compound; space group; system; method; remark; result
β-Si₃N₄(0001) with 6.0 NH₂/nm² and 6.0 NH/nm²; -; band of the rock of NH2 bonded to Si (3 modes per cell) at the reacting site before the step N-H* + RuCp2 → N-Ru(C5H5)* + CpH, 1.5 nm² cell; HSE06-D3(BJ); such values missed their lab check in r2SCAN+rVV10; intensity-weighted mean harmonic frequency 887 cm-1
AuAl; P21/m; interstitial N next to a vacancy of Al, vacancy on the 2e Al site whose nearest neighbor is Au at 2.61 Å, cell with β = 92°; r²SCAN; "a host atom left its site as it relaxed; may depend on the cell's size; only metastable, as the same atoms are lower as a pair"; "relaxation volume in a 240-site supercell 4.6 Å³; nearest defect atom–Al distance 1.88 Å; offset of the N atom from the centre of the vacant lattice site 3.19 Å; net atomic charge of the N defect atom from Bader analysis -2.17 e"
IrCl₃ on the Si-terminated IrSi(011) surface (axes b < a < c) with a precoverage of 12.7 H per nm²; -; 1.57 nm² cell; RPBE//rev-vdW-DF2; "the same calculation in rev-vdW-DF2 missed its lab check on clean surfaces; it may split as it lands"; adsorption energy, with more negative values meaning stronger binding -2.58 eV
the gas-phase oxidative addition MoI4 + H2 → MoH2I4; -; -; transition-state theory with Eckart tunneling on PW6B95-D3(BJ)//ωB97X-D3(BJ); "the same calculation in ωB97M-V missed its lab check on rates; in ωB97M-V at 300 °C it's limited by the product's own Gibbs energy, so only an upper bound; needs a change of spin, so may be far slower; may be far slower at low pressure; a path in another spin may be far faster; the path was sought to a higher form of the product, so it may be slower"; "log10 of the high-pressure-limit rate constant (cm³ molecule⁻¹ s⁻¹) for the singlet pathway at 100 °C -27.6; log10 of the high-pressure-limit rate constant (cm³ molecule⁻¹ s⁻¹) for the singlet pathway at 200 °C -24.3; log10 of the high-pressure-limit rate constant (cm³ molecule⁻¹ s⁻¹) for the singlet pathway at 300 °C -22.1; log10 of the high-pressure-limit rate constant (cm³ molecule⁻¹ s⁻¹) for the singlet pathway at 400 °C -20.5"
α-quartz SiO₂(0001) with 9.7 geminal silanols per nm², after adding 2.8 HF per nm²; -; one impact of a neutral 25 eV Ar atom, incident along the normal, aimed at a point 0.1 Å from the highest Si atom, on a line that passes 1.57 Å from H 1.6 Å above the top and 1.78 Å from O 1.6 Å above the top, slab at 0 K, depths below the host's highest atom, negative above it; r²SCAN molecular dynamics; "the total energy wasn't well conserved; one trajectory, not a mean"; "slab kinetic energy at 392.4 fs 5.11 eV; slab kinetic energy at 554.4 fs 3.77 eV"
amorphous InGaZnO_x (In/Ga/Zn molar ratio 3/1/1); -; "In atom (neighbours O at 2.05, 2.06, 2.11, 2.14 and 2.60 Å; nearest metal Ga at 3.09 Å; 2.29 Å from the defect) at an O vacancy with one H 2.9 Å away (charge 0; as H on metal; the missing O was bonded to 2 In, 1 Ga and 1 Zn; the metals nearest to the vacant site are Ga at 1.6 Å, In at 2.2 Å, In at 2.3 Å, Zn at 2.4 Å and Ga at 3.2 Å)"; LAK on r²SCAN geometries; "not checked against measurements; a learned potential made the glass; the structure isn't a minimum in HSE06; it may ionize in a larger cell; the isotropic part lacks core polarization; this form is never the stable one in HSE06"; "¹¹⁵In isotropic hyperfine coupling constant 25.8 MHz; ¹¹⁵In HFCC (smallest-magnitude principal component) 19.7 MHz; intermediate-magnitude principal value of the ¹¹⁵In hyperfine tensor 21.8 MHz; principal ¹¹⁵In hyperfine coupling constant of greatest magnitude 36.0 MHz"
pre-reactive complex for the protonolysis reaction Ti(NH₂)₃Br + NH₃ → Ti(NH₂)₄ + HBr in the gas phase; -; singlet; ωB97X-D3(BJ); -; "length of the Ti–Br bond that is cleaved in the reaction 2.46 Å; MBO(Ti–Br) for the bond broken during the reaction 0.83; length of the H–N bond that is cleaved in the reaction 1.02 Å; MBO(H–N) for the bond broken during the reaction 0.97; Ti–N separation for the bond created by the reaction 2.34 Å; Mayer bond order (MBO) of the Ti–N bond created during the reaction 0.30"
tetragonal InAlP₂; P4̄m2, No. 115; substitutional Si on the Al site; r²SCAN with HSE06 band edges; "a further charge may be stable; this method missed its lab check"; "most positive thermodynamically stable charge state 1 e; q_min (lowest stable charge state) 0.00 e"
near-interface V_O–H complex for HfO₂/SiO₂ on Si(001) in model 2; -; 1.0 Å into the amorphous SiO2 from interface 1, the upper (001) face of Si against SiO2; TASK; "one site in one model; the same calculation in HSE06 missed its lab check"; Et − Ev (+1/0), Si 0.21 eV
the gas-phase protolysis SnClF3 + HF → SnF4 + HCl; -; -; transition-state theory with Eckart tunneling on PBE0-D3(BJ)//ωB97X-D3(BJ); the same calculation in ωB97M-V missed its lab check on rates; "log10 k at 100 °C (high-pressure limit, k in cm³ molecule⁻¹ s⁻¹) -19.7; log10 k at 200 °C (high-pressure limit, k in cm³ molecule⁻¹ s⁻¹) -18.4; log10 k at 300 °C (high-pressure limit, k in cm³ molecule⁻¹ s⁻¹) -17.4; log10 k at 400 °C (high-pressure limit, k in cm³ molecule⁻¹ s⁻¹) -16.7"
4H-silicon carbide; -; substitutional P on the C site next to substitutional Mg on the Si site, on the quasi-cubic site of C and the quasi-cubic site of Si, net spin 2 μB at charge +1 and 1 μB at charge 0; r²SCAN; "the spin is unsure; such values missed their lab check"; "energy released on relaxing charge state +1 from the equilibrium geometry of charge state 0 to its own 0.21 eV; Huang–Rhys factor on the q = +1 potential energy surface, starting from the q = 0 structure 3.2; effective phonon frequency ħΩ for charge state +1 in the +1/0 configuration coordinate diagram 49 meV; energy released on relaxing charge state 0 from the equilibrium geometry of charge state +1 to its own 0.25 eV; Huang–Rhys factor on the q = 0 potential energy surface, starting from the q = +1 structure 3.8; effective phonon frequency ħΩ for charge state 0 in the +1/0 configuration coordinate diagram 53 meV"
W at the Σ19 symmetric tilt GB in fcc Cu with boundary plane (331) and tilt axis [11̄0]; -; substituting for Cu, 0.9 solute atoms per nm²; PBEsol + Landauer transport; "the same calculation in r2SCAN missed its lab check on pure metals' clean boundaries; may not be converged"; "solute contribution to the specific grain boundary resistance 0.28 fΩ m²; specific resistance 0.531 fΩ m²; mean electron reflectance 38.1 %; area-normalised Landauer conductance, G/A 0.7165 ×10¹⁵ S/m²"
near-interface indium vacancy at the Al₂O₃/In₀.₅Ga₀.₅As(001) interface with cation termination; -; 3.3 Å into the In0.5Ga0.5As from interface 2, the lower cation-terminated (001) face of In0.5Ga0.5As against Al2O3, at a site bonded to 4 As; HSE; "one site in one model; one charge is only metastable; the defect moves or rebonds away from this site; includes a wider rearrangement of the stack; this method missed its lab check"; "+1/0 trap level above the In₀.₅Ga₀.₅As valence band edge 0.54 eV; conduction band minimum of In₀.₅Ga₀.₅As minus the (+1/0) charge transition level -0.02 eV; (+1/0) charge transition level above the a-Al₂O₃ VBM 2.45 eV; trap depth below the conduction band of amorphous Al₂O₃, +1/0 transition 2.99 eV"
freestanding (111)-oriented HfO₂ thin film 6 cation layers thick, cut from the ferroelectric orthorhombic Pca2_1 phase; -; polar axis c, with 1 × (OH⁻ added on the positive face and H⁺ added on the negative face), doped with 2 La for Hf and 1 O vacancy per 45 Å² cell, dopants in the outermost cation layer at the polarization's negative face; r²SCAN+rVV10; "not checked against measurements; includes a lasting rearrangement of the host"; "average bond-vector distortion on doping, cation layer 1 counted from the P⁺ face 0.00 Å; average bond-vector distortion on doping, cation layer 2 counted from the P⁺ face 0.00 Å; average bond-vector distortion on doping, cation layer 3 counted from the P⁺ face 0.02 Å; average bond-vector distortion on doping, cation layer 4 counted from the P⁺ face 0.11 Å; average bond-vector distortion on doping, cation layer 5 counted from the P⁺ face 0.61 Å; average bond-vector distortion on doping, cation layer 6 counted from the P⁺ face 0.80 Å"
CH₃CH₂I on Mo(110) with preadsorbed ethylbenzene (1.7 molecules/nm²); -; 1.75 nm² cell, PhEt: ethylbenzene; r²SCAN+rVV10//rev-vdW-DF2; "the same calculation in rev-vdW-DF2 missed its lab check on clean surfaces; the search may have missed a lower arrangement of the layer"; adsorption energy, with more negative values meaning stronger binding -1.39 eV
non-crystalline In-Zn oxide of metal composition In:Zn = 1:2; -; In atom (bonded to 5 O at 2.07 to 2.28 Å) (the higher in coupling of 2 such), defect-free, quenched sample 6; r²SCAN with semicore states; "such values missed their lab check, which had only other elements; a learned potential made the glass; the sign means little, as η is near 1"; quadrupole coupling constant C_Q of ¹¹⁵In 311 MHz
β-Ga2O3; C2/m; Li on Ga's site next to Si on Ga's site, charge 0, spin 1/2, on the Ga site with 4 O at a mean 1.84 Å and the Ga site with 4 O at a mean 1.84 Å, about C1 symmetry, nucleus: Ga with 6 O at 1.93 to 2.08 Å, 2.01 Å from the atom with the most spin; PBEsol on HSE06 geometries; the isotropic part lacks core polarization; "Fermi contact term for ⁶⁹Ga -55.4 MHz; ⁶⁹Ga anisotropic hyperfine parameter b (A∥ = a + 2b) -0.54 MHz"
orthorhombic NiSi (nickel monosilicide); Pnma, No. 62; As_Si–C_Ni pair with C off-center, MnP type structure, 96-site supercell, 1.97 Å apart, on lattice sites 2.26 Å apart, sharing no host neighbours, C beside 3 Si and 1 Ni; r²SCAN; -; "shortest C-Si interatomic distance 1.88 Å; distance of the carbon atom from its nominal lattice position 0.96 Å"
the aqueous oxidation of the Ga-Sb bond of Ga(OH)2(H2O)-SbH2 (a cluster model of GaSb) by H2O2; -; 3 further explicit waters, etchant at 1 mol/L, multistep oxidation; PBE0-D3(BJ)/SMD//B3LYP-D4; "this method missed its lab check; B3LYP-D4 and ωB97M-V disagree, so the saddle may be misplaced; the metal has fewer neighbors than in many solids, so may react far more easily than its film; the metal may hold too few waters; ωB97M-V's barriers on metals are below measured ones"; per-bond log10 TST rate (rate in s⁻¹) for 1 M etchant at T = 25 °C -3.4
monoclinic zirconium dioxide; -; substitutional vanadium on the Zr site, charge +2, spin 1/2, about C1 symmetry, nucleus: O with 4 Zr at 2.15 to 2.30 Å, 2.54 Å from the atom with the most spin; HSE; a lower, rearranged state exists; "principal component of A(¹⁷O) with the smallest absolute value -1.01 MHz; ¹⁷O A-tensor eigenvalue of intermediate magnitude -1.09 MHz; ¹⁷O HFC principal value Aii (greatest in magnitude) -12.0 MHz; core-polarization contribution to the ¹⁷O isotropic hyperfine coupling constant 2.74 MHz"
Pt at the fcc Rh Σ5 (310)[001] symmetric tilt GB; -; substituting for Rh 0.6 Å from the boundary plane, one solute atom per 0.91 nm²; r²SCAN; this method missed its lab check; segregation energy relative to a substitutional site in bulk Rh (negative = favorable segregation) -0.15 eV
adsorbate-free Pd (111) facet; -; "C atom (in C5MoO5; bonded to O and Mo, and to Pd of the surface; one of 3 alike) of reacted Mo(CO)6 (split into C5MoO5 (on Pd) and CO (on Pd)), coverage 0.95 per nm²"; r²SCAN ΔSCF on r²SCAN+rVV10 geometries; "not checked against measurements; other products may be lower"; "C 1s core-level shift (work function of the adsorbate-free surface added) with respect to C bound to O and Mo in gaseous molybdenum hexacarbonyl -2.77 eV; initial-state part of the C 1s shift (relative to C bonded to O and Mo in gaseous hexacarbonylmolybdenum, after adding the adsorbate-free surface's work function) -0.08 eV; final-state (screening) part of the C 1s shift (relative to C bonded to O and Mo in gaseous hexacarbonylmolybdenum, after adding the adsorbate-free surface's work function) -2.69 eV"
diamond-cubic Ge; Fd-3m; As on Ge's site next to a vacancy of Ge, net spin 1 μB at charge -2 and 0 μB at charge -3; HSE; "less sure for a partly filled level; such values missed their lab check"; "energy released on relaxing charge state -2 from the equilibrium geometry of charge state -3 to its own 0.05 eV; Huang–Rhys factor on the q = -2 potential energy surface, starting from the q = -3 structure 3.9; effective phonon frequency ħΩ for charge state -2 in the -2/-3 configuration coordinate diagram 12 meV; energy released on relaxing charge state -3 from the equilibrium geometry of charge state -2 to its own 0.05 eV; Huang–Rhys factor on the q = -3 potential energy surface, starting from the q = -2 structure 4.1; effective phonon frequency ħΩ for charge state -3 in the -2/-3 configuration coordinate diagram 13 meV"
cubic Mo₃Si (trimolybdenum silicide); Pm3̄n, No. 223; substitutional Li on the Si site; r²SCAN; -; "QTAIM atomic charge q(Li) 0.81 e; magnetic moment on the Li atom 0 μB; V_rel -0.3 Å³; shortest Li-Mo interatomic distance 2.73 Å"
the reaction cyclo[CH2CH2CH2CH2CH2]* → cyclo[CH2CH2CH2CH2CH]* + H* on Al-terminated D023-ZrAl3(110); -; -; harmonic transition-state theory on r²SCAN+rVV10//rev-vdW-DF2; the same calculation in rev-vdW-DF2 missed its lab check on barriers; "log10 kf(200 °C) in s⁻¹ -0.4; log10 kf(300 °C) in s⁻¹ 1.8; log10 kf(400 °C) in s⁻¹ 3.3; log10 of the reverse rate constant in s⁻¹ at 300 °C, per site at unit coverages 3.4; log10 of the reactive sticking probability at 300 °C -10.7"
carbon interstitial close to the amorphous HfO₂/amorphous InGaZn₄O₇ interface; -; 4.3 Å into the amorphous HfO2 from interface 1, bonded to 3 O at charge +4, bonded to 1 Hf + 2 O at charge +2; HSE; "one site in one model; includes a wider rearrangement of the stack; not converged with the cell's size; this method missed its lab check"; effective U for charge state +3 -1.73 eV
GaP (gallium phosphide); -; substitutional Ge on the P site, charge 0, spin 1/2, about C1 symmetry, nucleus: P with 4 Ga at 2.36 to 2.39 Å, 3.81 Å from the atom with the most spin; PBEsol on HSE06 geometries; "sensitive to the k-mesh; the isotropic part lacks core polarization; in a test radical the isotropic part was over 25% off the all-electron value"; "isotropic ³¹P hyperfine coupling constant 21.9 MHz; anisotropic part of the ³¹P hyperfine tensor, (A∥ − a_iso)/2 17.1 MHz"
slab of Si₀.₅Ge₀.₅(100) with OH and H bonded to the Si and Ge atoms of each dimer, respectively, on alternating sides of the row; -; etch step (*GeH)(*Si)2Si(OH) + HBr(g) → (*GeH)(*Si)2SiBr + H2O(g) (HBr replacing OH), at the Si that starts bonded to O at 1.66, Si at 2.35, Si at 2.36 and Ge at 2.47 Å, whose 1.66 Å bond breaks, 1.22 nm² cell; r²SCAN+rVV10; "one random arrangement of the alloy; so low a frequency is only rough"; transition-state imaginary frequency ν‡ (lower limit) 77 cm-1
InGaZnO₄ (IGZO); -; oxygen recoil atom, layered, Ga/Zn-ordered structure, axes b < a < c, bonded to 2 Ga and 2 Zn, 182-atom cell at 0 K, kicked along [0.39 -1 -0.17], 62° from pointing at a bonded neighbour, on a line that passes 0.5 Å from the O atom 4.2 Å ahead, one trajectory after a recoil of 14.3 eV; HSE06 on r²SCAN geometries; not checked against measurements; stored defect energy after relaxation 6.32 eV
the reaction TiCpCl3* → TiCpCl2* + Cl* on Al-terminated γ-TiAl(110) precovered with 17.5 Al per nm²; -; 1.37 nm² cell; RPBE//rev-vdW-DF2; an adsorbed state may be short-lived; barrier height from the adsorbed reactant to the transition state 0.12 eV
exchange reaction GaH₂(C₂H₅)(g) + SiH₄(g) → GaH₃(g) + SiH₃CH₂CH₃(g); -; -; ωB97M-V//ωB97X-D3(BJ); not checked against measurements; ΔH‡ (298 K, singlet path, vs. separated reactants) 110.6 kJ/mol
one boron atom introduced into the amorphous Ti₄₂Si₈N₅₀ structure; -; in one cell, at the highest saddle of the easiest endless path, with nearby atoms N 1.50, N 1.52, Ti 2.13, Ti 2.13, Ti 2.27, Ti 2.34, Ti 2.47, Ti 2.65 Å away, without zero-point energy; r²SCAN; "not checked against measurements; for H in metallic glasses such barriers are mostly above the measured ones; a learned potential made the glass"; E_perm per atom vs. α-rhombohedral B 2.52 eV